Computed values

## monoclinic HfO2 in P21/c, F on O's site next to interstitial F, charge -1, spin 1/2, on the O site with 3 Hf at a mean 2.08 Å, about C1 symmetry, nucleus: F with 3 Hf at 2.18 to 2.30 Å, 1 F at 2.23 Å and 1 O at 2.39 Å, part of the defect, 2.3 Å from the atom with the most spin
HSE06 results
remark: in a test radical the isotropic part was over 25% off the all-electron value
a_iso(¹⁹F): 5.44 MHz
anisotropic ¹⁹F hyperfine constant b (A∥ = a + 2b): 4.91 MHz

## alpha-quartz SiO2 in P3221, C on Si's site next to F on O's site, charge 0, spin 1/2, about C1 symmetry, nucleus: F with 1 Si at 1.58 Å, part of the defect, 2.85 Å from the atom with the most spin
HSE06 results
remark: in a test radical the isotropic part was over 25% off the all-electron value
a_iso(¹⁹F): 20.3 MHz
anisotropic ¹⁹F hyperfine constant b (A∥ = a + 2b): 2.32 MHz

## 3C-SiC in F-43m, F on C's site, 3C polytype, charge +2, spin 1/2, about C3v symmetry, nucleus: F with 1 Si at 1.82 Å, part of the defect, 2.35 Å from the atom with the most spin
PBEsol on HSE06 geometries results
remark: probably depends on the cell's size; in a test radical the isotropic part was over 25% off the all-electron value
a_iso(¹⁹F): 899 MHz
anisotropic ¹⁹F hyperfine constant b (A∥ = a + 2b): 3.60 MHz

## InGaZnO₄ in P2/m, Al_Ga-Fᵢ pair, Ga and Zn ordered in rows, charge 0, spin 1/2, about C1 symmetry, nucleus: F with 1 Al at 1.78 Å and 2 Zn at 1.97 to 2.13 Å, part of the defect, 2.18 Å from the atom with the most spin
HSE06 results
remark: in a test radical the isotropic part was over 25% off the all-electron value
a_iso(¹⁹F): 76.9 MHz
anisotropic ¹⁹F hyperfine constant b (A∥ = a + 2b): 89.4 MHz

## diamond cubic Si in Fd-3m, Au_Si-Fᵢ pair, charge +1, spin 1/2, about Cs symmetry, nucleus: F with 1 Si at 1.62 Å, part of the defect, 3.19 Å from the atom with the most spin
HSE06 results
remark: rough, as it's sensitive to the k-mesh; in a test radical the isotropic part was over 25% off the all-electron value
a_iso(¹⁹F): -10.5 MHz
anisotropic ¹⁹F hyperfine constant b (A∥ = a + 2b): 5.83 MHz

## wurtzite GaN in P63mc, F on N's site, charge +1, spin 1/2, about Cs symmetry, nucleus: F with 3 Ga at 2.05 to 2.07 Å, part of the defect, 2.67 Å from the atom with the most spin
r²SCAN on HSE06 geometries results
remark: this charge is never the stable one; in a test radical the isotropic part was over 25% off the all-electron value
a_iso(¹⁹F): 1415 MHz
anisotropic ¹⁹F hyperfine constant b (A∥ = a + 2b): 88.7 MHz

## bixbyite In₂O₃ in Ia-3, Fᵢ-Fᵢ pair, charge -1, spin 1/2, about C1 symmetry, nucleus: F with 2 In at 2.12 to 2.16 Å and 1 O at 2.31 Å, part of the defect, 2.31 Å from the atom with the most spin
PBEsol on HSE06 geometries results
remark: in a test radical the isotropic part was over 25% off the all-electron value
a_iso(¹⁹F): 44.1 MHz
anisotropic ¹⁹F hyperfine constant b (A∥ = a + 2b): 156 MHz

## monoclinic ZrO₂ in P2₁/c, Fᵢ-Hᵢ pair, charge -1, spin 1/2, about C1 symmetry, nucleus: F with 3 Zr at 2.11 to 2.48 Å and 2 O at 2.26 to 2.27 Å, part of the defect, 3.43 Å from the atom with the most spin
PBEsol on HSE06 geometries results
remark: this charge is never the stable one; in a test radical the isotropic part was over 25% off the all-electron value
a_iso(¹⁹F): 3.39 MHz
anisotropic ¹⁹F hyperfine constant b (A∥ = a + 2b): 2.94 MHz